the gas-phase dissociative electron attachment e⁻ + ZrMeCl3 → ZrCl3 + CH3⁻ was studied in r²SCAN-D4//ωB97X-D3(BJ) (remark: not checked against measurements), where its thermodynamic energy threshold E_thr at 0 K equals 2.98 eV.
the reaction CHF₂CHF₂(g) + e⁻ → CHF₂CF₂⁺(g) + H⁻(g) + e⁻ (parent molecule: 1,1,2,2-tetrafluoroethane) was studied in r²SCAN-D4//ωB97X-D3(BJ) (remark: not checked against measurements), where its thermodynamic energy threshold E_thr at 0 K equals 12.43 eV.
Within a mean-field microkinetic model on rev-vdW-DF2 (worse than guessing on published processes), thermal ALD of Ru on Ru(0001) from Ru(C6H6)(tmm), then H2O (doses: 10 Pa for 2 s then 100 Pa for 10 s, with 5 s purges, tmm: trimethylenemethane) (remark: this model missed its lab check; the model has no sink for the precursor's carbon, so any that stays limits growth; self-limited growth) is found to have a net growth per cycle (GPC) of Ru at 300 °C of 3.5 atoms/nm² and a net growth per cycle (GPC) of Ru at 400 °C of 3.0 atoms/nm².
gaseous Si(NMe2)3(OMe) (name: tris(dimethylamino)(methoxy)silane) was studied in ωB97M-V//ωB97X-D3(BJ), where its energy change of the cation on relaxation from the neutral geometry equals -0.61 eV.
AlMe2(OiPr) adsorbed on Si0.5Ge0.5(100), with OH on each dimer's Si and H on its Ge, on alternate sides of the row (coverage 0.82 per nm², reacted: AlC5H14O2 (with OH from the surface, on Si)) was studied in r²SCAN+rVV10 (remark: not checked against measurements; one random arrangement of the alloy; counts from the monomer, though the vapour can be largely dimers; other products may be lower), where its reactive adsorption energy relative to the gas-phase molecule (negative = exothermic) equals -1.58 eV.
Within HSE06 on r²SCAN geometries, an O atom (bonded to 2 In, 1 Ga and 1 Zn; 2.87 Å from the defect) at an O vacancy holding two H (charge 0; as two H on metals; the missing O was bonded to 2 In and 2 Zn; nearest metals Zn at 1.8 Å, Zn at 2.0 Å, In at 2.2 Å, Ga at 3.4 Å and Ga at 3.5 Å) in a-InGaZnO₄ model prepared by cooling at 270 K/ps (remark: such values missed their lab check; a learned potential made the glass; includes a lasting rearrangement of the glass) is found to have a C_Q(¹⁷O) of 2.07 MHz.
Substitutional Sb on the Si site at the interstitial-type Frank partial dislocation in Si in Fd3̄m (Burgers vector 1/3⟨111⟩, line along ⟨110⟩, fault plane (111), core structure: 5/7 ring, with every atom fourfold, one defect per 15.4 Å of line) was studied in HSE06 on r²SCAN geometries (remark: not checked against measurements), where its stable q (core site, EF − EV = Eg/2) equals 1 e and its thermodynamically stable defect charge state in bulk, midgap Fermi level equals 1 e.
the sublimation Cu3(C5HF6N2)3(s) → Cu3(C5HF6N2)3(g) (C5HF6N2 has SMILES FC(F)(F)c1cc(C(F)(F)F)[n-]n1) (molecular solid, P1̄, 2 f.u. per primitive cell) was studied in r²SCAN-D4//rev-vdW-DF2 (remark: the same calculation in rev-vdW-DF2 missed its lab check on differences between like compounds), where its electronic sublimation energy (no vibrational corrections) equals 166.7 kJ/mol, its enthalpy of sublimation at 298 K equals 161.8 kJ/mol and its dispersion component (D4) of the static energy of sublimation equals 104.0 kJ/mol.